DFT results

crystal; space group; system; method; volume [Å³/atom]
InAl2N3 (indium aluminum nitride); P-3m1; at p = 1.5 GPa; PET-MAD-S 1.6 (machine-learned potential); 9.6
Nb-Pd-Al compound NbPdAl; P63/mmc; -; mBEEF; 15.4